Calculated properties

Formula & Case & Functional & Remark & E$_{segr}$ vs the same defect in bulk Al$_{3}$Sc (<0 = bound) [eV] \\
\hline
diffusion of the Al vacancy along the Σ3 (112)[1-10] symmetric tilt grain boundary in L12 Al3Sc & - & PBEsol & not checked against measurements & -0.20 \\
diffusion of the Al vacancy along the coincidence interface of Al3Sc(111) with Ta-terminated WC-type TaN(0001) & domain-matched at 1:4 surface unit cells, 0° twist, TaN carrying strains of -1.6% and -1.6% & PBEsol & the same calculation in r2SCAN missed its lab check; an idealized interface & 0.28 \\